We ran r2SCAN on M'-lutetium orthotantalate and found that its Lu-site Vzz is -12.4 ×10²¹ V/m², its asymmetry parameter of the electric field gradient at Lu is 0.02, its Lu NQCC (absolute value) is 1048 MHz, its highest NQR transition frequency for Lu is 224 MHz, its Ta-site Vzz is -29.5 ×10²¹ V/m² and its asymmetry parameter of the electric field gradient at Ta is 0.14. We ran r2SCAN on MgIr7 (space group Fm-3m) and found that its Fermi-level DOS including spin-orbit effects is 0.78 per eV per atom and its cohesive energy with SOC is 5.97 eV/atom. When Pu2Cl2F3 (space group C2/m, no. 12) is calculated with r2SCAN, the unsigned on-site spin magnetic moment (Pu, w/ SOC) is 4.62 Bohr magnetons. When AlMn5Cr4 (space group P4/mmm, no. 123) is calculated with r2SCAN, the K0 is 84 GPa. We ran r2SCAN+U on SrNiSe2O8 (space group R-3, no. 148) and found that its effective hole mass parallel to the ab plane is 3.1 m_0 and its mh* (∥ c) is 16 m_0. When CuCoHf4 (space group P4/mmm, no. 123) is calculated with r2SCAN, the Co magnetic moment is 1.46 Bohr magnetons. We ran r2SCAN+rVV10 shifted to the HSE06 gap on CaBaAs2 (space group P-6m2, no. 187) and found that its refractive index at 589 nm (E ⊥ c) is 2.76 and its refractive index along the c axis at 589 nm is 4.40. When Ca10O26P6 (space group P-3, no. 147) is calculated with r2SCAN, the shear modulus G is 49.5 GPa, the modulus of elasticity is 127 GPa, the Poisson's ratio (μ) is 0.28, the mass density is 3.22 g/cm³, the hydrostatic bulk modulus is 94.4 GPa and the universal elastic anisotropy index is 0.06. When Ni2Na2B12O21 (space group C2/c, no. 15) is calculated with r2SCAN+U, the K0 is 63 GPa. We ran r2SCAN + spin-orbit coupling on FeMnCr2N (space group P4/mmm, no. 123) and found that its MAE density is 1.18 MJ/m³, its magnetic anisotropy energy (MAE) is 0.11 meV per magnetic atom and its spin magnetization is 0.17 T. We ran r2SCAN on In2AuPtLa (space group P4/nmm, no. 129) and found that its lightness (L*) is 79, its a* is 0.00, its b* is 13 and its chroma (C*ab) is 13. When Al3GaCa3 (space group C2/m, no. 12) is calculated with r2SCAN, the nearest-neighbour Al–Al distance is 2.62 Å, the shortest Ga–Al distance is 2.64 Å and the shortest Ca–Al distance is 3.15 Å.